r2SCAN meta-GGA gives CuLi₄ (I4/m, no. 87) a cell volume per atom of 15.9 Å³/atom. DFT (PBEsol) gives In₂AlNP₂ (Imm2, no. 44) a lowest zone-center optical phonon frequency (negative if imaginary) of 57.03 cm^-1. DFT (PBEsol) predicts that Sc₃NiAl₅ (P-62m, no. 189) has a compression modulus of 97 GPa. HSE06 hybrid DFT gives the YMnC₂(11-20) surface (P6₃/mmc, no. 194) (t_film = 6.7 Å) a calculated band gap of 0.00 eV. HSE06 hybrid DFT gives neutral P on the Cd site in BaCdP₂O₇ (P-1, no. 2) (44-atom simulation cell) a mean outward relaxation of the nearest neighbours around the defect of 0.098 Å and a maximum change in position of a host atom of 0.460 Å. PET-OMat-S (machine-learned potential) predicts that the (10-10) surface of Mg6PtGa2 (P-62m) (6.7 Å film) has a γ_surf of 0.77 J m⁻². PET-OMat-S (machine-learned potential) gives Y on the Ca site in Sr₂CaAu (Cmcm, no. 63) (1-in-6 replacement) a ΔE_sub of 0.50 eV. TM gives Mg substituting for Nb in Nb3Te4 (P63/m) (1 in 18) a density of states within about 0.4 eV of the Fermi energy of 0.434 states/eV per atom. DFT (PBEsol) predicts that a neutral As vacancy (site 5 of 7) in In₈PAs₇ (Pm, no. 6) (relative to the pure elements, supercell of 32 atoms) has an E_form of 2.24 eV. optB86b-vdW gives a neutral Pd self-interstitial in Pd₃AuSn₂Sb₆ (R-3, no. 148) (relative to the pure elements, supercell of 24 atoms) (remark: doubtful: it includes the strain energy of another functional's geometry) an E_form of 0.43 eV. rMS-RPBEl gives a two-dimensional crystal of GeSeTe (P3m1, no. 156) (1 layer thick) (remark: doubtful: it includes the strain energy of another functional's geometry) a heat of formation of 0.00 eV/atom. r2SCAN meta-GGA predicts that Hf3Fe2In3 (P31m) has a lattice constant a of 7.252 Å and a c of 3.231 Å. DFT-LDA predicts that the (111) surface of Fe3As (Pm-3m) (6.2 Å film) has a calculated band gap of 0.00 eV. DFT (PBEsol) gives the Ga₂AlAs₃(10-10) surface (P31m, no. 157) (t_film = 6.0 Å) a γ_surf of 0.72 J m⁻². HSE06 hybrid DFT gives Ga₄SeSTe₄ (Cm, no. 8) (remark: doubtful) an electron band mass of 0.17 m₀. DFT (PBEsol) predicts that the V₂FePt₃(010) surface (Cmmm, no. 65) (t_film = 22.6 Å) (remark: not the ground state; doubtful) has a net magnetic moment μ of 0.23 Bohr magnetons per atom. r2SCAN meta-GGA gives the HfTaGe(100) surface (I4/mmm, no. 139) (t_film = 7.7 Å) a mean NN distance of 2.742 Å, a z_max − z_min of the slab's atomic positions of 6.101 Å and a min. internuclear distance of 2.715 Å. PBEsol+DMFT gives a neutral S vacancy in NiAlS2 (I-42d) (32-atom cell) a largest local d moment surviving at long times in the paramagnet of 0.948 Bohr magnetons and a maximum instantaneous local moment of a d shell of 1.080 Bohr magnetons. DFT (PBEsol) predicts that ZrTa₂MoC₃ (Cm, no. 8) has a density of states within about 0.4 eV of the Fermi energy of 0.332 states/eV per atom. MACE-MPA-0 (machine-learned potential) predicts that La₂Y₂LuP₅ (C2/m, no. 12) has a Debye temperature derived from elastic moduli of 358.8 K. r2SCAN meta-GGA gives a neutral Cr-on-Rh antisite (next to 2 Cr and 10 Rh) in CrRh8 (I4/mmm) (27-atom cell) a mean outward relaxation of the nearest neighbours around the defect of -0.015 Å and a maximum change in position of a host atom of 0.053 Å. HSE06 hybrid DFT predicts that the (100) surface of Mg3ZnO4 (P4/nmm) (6.0 Å film) has an electron affinity of 2.71 eV. HSE12s gives the (010) surface of HgTl2SnI4 (C2/m) (4.6 Å film) an ionisation energy of 5.94 eV. r2SCAN meta-GGA predicts that W on the Nb site in Nb₄O₅ (P4₂/nmc, no. 137) (1-in-16 replacement) has a density of states within about 0.4 eV of the Fermi energy of 0.261 states/eV per atom. SOGGA gives Rh on the Ir site (next to 12 Ir) in Ir₃Cu (P4/mmm, no. 123) (16.7% Rh-doped) a density of states within about 0.4 eV of the Fermi energy of 0.891 states/eV per atom. r2SCAN meta-GGA predicts that Cd on the Pb site (next to 2 S, 1 Se and 3 Te) in Pb₈S₃SeTe₄ (R-3m, no. 166) (1-in-16 replacement) has a lattice constant a of 8.856 Å, a c of 21.62 Å, a mean distance between the dopant and its 6 nearest neighbours of 2.991 Å and a change in average atomic volume of -0.932 %. SOGGA11 gives Sn2Ge3 (C2/m) a density of states within about 0.4 eV of the Fermi energy of 0.159 states/eV per atom. r2SCAN meta-GGA gives the SrPtAuAl₅(100) surface (Imm2, no. 44) (t_film = 8.2 Å) (remark: doubtful) a density of states within about 0.2 eV of the Fermi energy of 0.484 states/eV per atom. r2SCAN meta-GGA predicts that the (100) surface of SrCa2Zn2 (I4/mmm) (9.8 Å film) has a γ_surf of 0.50 J m⁻². r²SCAN+SOC predicts that the HgSb₂(110) surface (I4₁/amd, no. 141) (t_film = 4.1 Å) (remark: doubtful: it includes the strain energy of another functional's geometry) has a γ_surf of 0.05 J m⁻². DFT (PBEsol) gives the HoCuAs₂(101) surface (P4/nmm, no. 129) (t_film = 3.6 Å) a workfunction of 4.33 eV. DFT (PBEsol) gives a neutral In self-interstitial in Pt₈In₂P (P4/mmm, no. 123) (33-atom simulation cell) a density of states within about 0.4 eV of the Fermi energy of 0.338 states/eV per atom.